appearance of F⁺ from gaseous CFBr under electron impact (co-products: CBr + 2 e⁻)
functional: ωB97M-V//ωB97X-D3(BJ)
thermochemical threshold energy at 0 K: 22.50 eV

amorphous ternary oxide containing gallium and zinc in a mole ratio of 1 to 5, H atom (neighbours Zn at 1.68 Å (which has 3 O), Zn at 1.83 Å (4 O); nearest O at 2.45 and 2.61 Å) at interstitial H (charge 0; as H on metal; nearest metals Zn at 1.7 Å, Zn at 1.8 Å, Zn at 3.0 Å, Zn at 3.1 Å and Zn at 3.3 Å)
functional: LAK on r2SCAN geometries
remark: a learned potential made the glass; this form is never the stable one in HSE06
net s spin on the atom (in its PAW sphere): 0.122 electrons

the aqueous conversion of [Pb(CH2N5)(H2O)4]⁺ (roughly square pyramidal, singlet, ligand bound by 1 ring N) to [Pb(CH3N5)(OH)(H2O)]⁺ (trigonal pyramidal, singlet, ligand bound by 1 ring N, protonated at ring N), balanced by liquid water; ligand, in any protonation state: 5-aminotetrazolate
functional: r2SCAN-D4/SMD//B3LYP-D4 with no outer waters
remark: not checked against measurements
standard Gibbs energy change at 25 °C: 6.8 kJ/mol

loss of NH₂ from AsH(NH₂) to give AsH in the gas phase
functional: PBE0-D3(BJ)//ωB97X-D3(BJ)
remark: not checked against measurements
bond dissociation energy at 0 K: 2.74 eV

Au [Fm-3m], jump of one solute Cr atom into a neighboring Au vacancy, 2.92 Å jump with fractional vector 0, 0.5, 0.5
functional: r2SCAN
remark: not checked against measurements
energy barrier: 0.69 eV

amorphous mixed oxide of indium, gallium and zinc in the atomic proportions 2:1:2, O atom (bonded to 2 Ga and 1 Zn; 3.35 Å from the defect) at an O vacancy (charge +2; the missing O was bonded to 1 Ga and 3 Zn; nearest metals Ga at 1.8 Å, Zn at 2.0 Å, Zn at 2.2 Å, Zn at 2.7 Å and In at 3.6 Å)
functional: r2SCAN
remark: not checked against measurements; a learned potential made the glass; without the cell's charged background, about 0.2 eV higher per unit of positive charge; with the core hole its sign may differ
initial-state O 1s binding-energy shift (relative to its element's mean in the defect-free film): 0.14 eV
initial-state O 1s binding-energy shift (relative to the same atom without the defect): 0.03 eV

O atom transfer from adsorbed WOI₃ to the Si-terminated (112) surface of tetragonal WSi₂, leaving WI₃*
functional: harmonic transition-state theory on optB88-vdW//rev-vdW-DF2
remark: the same calculation in rev-vdW-DF2 missed its lab check on barriers; the surface itself rearranges; the saddle has no imaginary mode on a rigid slab
log10 of the forward rate constant in s⁻¹ (200 °C): 10.2
log10 of the forward rate constant in s⁻¹ (300 °C): 10.6
log10 of the forward rate constant in s⁻¹ (400 °C): 10.9
log10 of the backward rate constant in s⁻¹ (300 °C, per site at unit coverages): 2.6

h-BN-like AlN with 50% Sc substitution on the cation sublattice, layers constrained to be planar, epitaxially strained to the (0001) plane of the wurtzite phase at +1% biaxial strain, single Al₂₄Sc₂₄N₄₈ SQS
functional: r2SCAN
remark: the same calculation in HSE06 missed its lab check
calculated band gap (counting any defect levels): 1.32 eV

clean TiN(100), C atom (in C4H12NSi; bonded to 3 H and Si; one of 2 alike) of the adsorbed product of the step SiMe2(NMe2)2 → SiMe2(NMe2)* + NMe2*, at a coverage of 0.86/nm²
functional: RPBE ΔSCF on r2SCAN+rVV10 geometries
remark: not checked against measurements; the product may have lower forms; the hole is probably overscreened in this small cell
core-level C 1s binding-energy shift (relative to C bonded to 3 H and Si in gaseous SiMe2(NMe2)2, after adding the adsorbate-free surface's work function): -2.20 eV

amorphous HfO2 with 6.7 F per nm², reaction Hf(CH3)* + 3 F* → Hf vacancy + HfF3(CH3)(g) at a top Hf atom (originally bonded to 5 F and 1 O), 1.19 nm² cell
functional: ωB97M-V//r2SCAN+rVV10
remark: not checked against measurements; one patch of a glass that a learned potential made; the surface is metastable, as it has a lower form
desorption energy of the etch product: 4.43 eV

InP, Zr_In, q = +1, no scattering by free electrons or holes
functional: HSE06 (partly with r2SCAN force constants) + T-matrix and Boltzmann transport
remark: the same calculation in r2SCAN missed its lab check on dopants that give free carriers; the defect's scattering is probably a little low
lattice thermal conductivity at 300 K (1e17 defects/cm³): 71.6 W/(m K)
lattice thermal conductivity at 300 K (1e18 defects/cm³): 70.2 W/(m K)
lattice thermal conductivity at 300 K (1e19 defects/cm³): 60.2 W/(m K)
lattice thermal conductivity at 300 K (1e20 defects/cm³): 33.2 W/(m K)
lattice thermal conductivity at 300 K (1e21 defects/cm³): 13.9 W/(m K)

cubic NiSi₂ [Fm3̄m], B_Ni
functional: LAK + defect scattering theory
remark: not checked against measurements; the real crystal may never be dilute in its defects
residual resistivity in the dilute limit: 23.7 μΩ cm per at.%